Calculated properties

DFT-PBE gives Sc2InAl2N5 in R3m a hole effective mass (harmonic mean over directions) of 0.628 m_e.
DFT-r2SCAN predicts that Au2AgLiI8 in P-1 (remark: doubtful: the gap is so narrow that the bands may be inverted) has a hole effective mass (harmonic mean over directions) of 1.099 m_e.
DFT-r2SCAN predicts that Mg5Zn2O7 in C2/m (+3% uniaxial strain along [010]) has a hole effective mass (harmonic mean over directions) of 2.097 m_e, a strain energy Es of 5.351 meV atom⁻¹ and a uniaxial stress (tension positive) of 5.788 GPa.
DFT (LDA) predicts that B4N3As in P-6m2 has a hole effective mass (harmonic mean over directions) of 0.075 m_e.
PBE+D3(BJ) predicts that TiZrHf2S8 in P2/m has a hole effective mass (harmonic mean over directions) of 0.581 m_e, a shear modulus (VRH average) of 28.99 GPa, an E_Hill of 70.17 GPa and a VRH Poisson's ratio of 0.210.
rev-vdW-DF2 predicts that B2O3 in R-3c (+3% biaxial strain in (0001), no Poisson relaxation) (remark: doubtful) has a hole effective mass (harmonic mean over directions) of 2.089 m_e.
DFT-PBE predicts that AgLa3GeS7 in P63 (-1% (0001) biaxial strain) has a hole effective mass (harmonic mean over directions) of 1.068 m_e, a strain energy Es of 1.469 meV atom⁻¹ and a mean in-plane stress (negative in compression) of -0.934 GPa.
DFT-PBE gives Ge5Si9 in C2 (+1.6% biaxial strain in (001), no Poisson relaxation) a hole effective mass (harmonic mean over directions) of 0.159 m_e and a mean in-plane stress (negative in compression) of 2.892 GPa.
PBE+D3(BJ) predicts that ordered InSe0.5S0.5 in Pm (-1.2% (001) biaxial strain) has a hole effective mass (harmonic mean over directions) of 0.217 m_e, a strain energy Es of 2.163 meV atom⁻¹ and a mean in-plane stress (negative in compression) of -1.013 GPa.
PBE+D3(BJ) predicts that AlGa2P3 in P63mc has a hole effective mass (harmonic mean over directions) of 0.293 m_e.
DFT-PBE gives Bi2InScO6 in R3 a hole effective mass (harmonic mean over directions) of 4.342 m_e.
rSCAN predicts that Tl3AsO3 in R3m has a hole effective mass (harmonic mean over directions) of 1.029 m_e.
DFT (LDA) predicts that HfZrS4 in P4/nbm (remark: doubtful) has a hole effective mass (harmonic mean over directions) of 0.235 m_e.
vdW-DF-cx gives B1 RbH (+0.75% (001) biaxial strain) a hole effective mass (harmonic mean over directions) of 0.924 m_e, a strain energy Es of 0.303 meV atom⁻¹ and a mean in-plane stress (negative in compression) of 0.219 GPa.
r²SCAN+SOC predicts that a two-dimensional (2D) nanosheet of PbF4 has a hole effective mass (harmonic mean over directions) of 1.921 m_e.
WC predicts that CuNaS in P4/nmm has a hole effective mass (harmonic mean over directions) of 0.280 m_e.
DFT-PBE gives GaBP2 in R3m a hole effective mass (harmonic mean over directions) of 0.264 m_e, a shear modulus (VRH average) of 78.10 GPa, an E_Hill of 187.0 GPa, a C11 of 199.2 GPa and a C12 of 46.58 GPa.
DFT-PBE gives K3AgCr2O8 in P-3m1 (+1.12% shear strain between [0001] and [1-100]) (remark: doubtful: the cell may not be fully relaxed) a hole effective mass (harmonic mean over directions) of 5.601 m_e, a strain energy Es of 0.054 meV atom⁻¹ and a τ of 0.095 GPa.
RPBE predicts that Rb2Se3 in Cmc21 has a hole effective mass (harmonic mean over directions) of 1.457 m_e.
GFN1-xTB (tight binding) gives W3MoS3Se5 in P3m1 (-3.6% biaxial strain in the (0001) plane, other dimensions held) (remark: doubtful) a hole effective mass (harmonic mean over directions) of 1.316 m_e.
DFT-PBE gives AlIn2P2As in P3m1 a hole effective mass (harmonic mean over directions) of 0.128 m_e, a shear modulus (VRH average) of 33.24 GPa, an E_Hill of 84.53 GPa, a C11 of 111.1 GPa and a C12 of 38.99 GPa.
DFT (LDA) gives PbCu2O2 in C2/c (-0.75% (010) biaxial strain) (remark: doubtful) a hole effective mass (harmonic mean over directions) of 1.254 m_e.
rev-vdW-DF2 gives Hg2SO4 in P2/c (-3% biaxial strain in the (001) plane) a hole effective mass (harmonic mean over directions) of 0.497 m_e, a strain energy Es of 5.335 meV atom⁻¹ and a mean in-plane stress (negative in compression) of -1.403 GPa.
DFT (LDA) gives ScGe2SbTe5 in P3m1 (+1.5% shear strain between [11-20] and [0001]) a hole effective mass (harmonic mean over directions) of 0.109 m_e.
BLYP predicts that PbMg3S4 in R3m (at 3 GPa) (remark: doubtful) has a hole effective mass (harmonic mean over directions) of 2.105 m_e.
DFT (LDA) predicts that GaB3P4 in P-43m has a hole effective mass (harmonic mean over directions) of 0.245 m_e.
DFT (LDA) predicts that NiPS3 in C2/m (-1% (001) biaxial strain) (remark: doubtful: the gap is so narrow that the bands may be inverted) has a hole effective mass (harmonic mean over directions) of 0.666 m_e.
DFT (LDA) predicts that Hf3S5Se in P3m1 has a hole effective mass (harmonic mean over directions) of 0.281 m_e.
DFT-PBE predicts that ZnPtO3 in Cmcm (remark: doubtful) has a hole effective mass (harmonic mean over directions) of 1.876 m_e.
RPBE predicts that ordered Mg0.5Cd0.5S in R3m (-2% (0001) biaxial strain) has a hole effective mass (harmonic mean over directions) of 0.511 m_e, a strain energy Es of 6.019 meV atom⁻¹ and a mean in-plane stress (negative in compression) of -1.942 GPa.
DFT-PBEsol predicts that Cd4GeSiO8 in P3m1 has a hole effective mass (harmonic mean over directions) of 1.379 m_e.
PBE+D3(BJ) predicts that Zn3MgS2Te2 in P3m1 has a hole effective mass (harmonic mean over directions) of 0.274 m_e, a shear modulus (VRH average) of 19.49 GPa, an E_Hill of 52.21 GPa, a C11 of 82.84 GPa and a C12 of 45.15 GPa.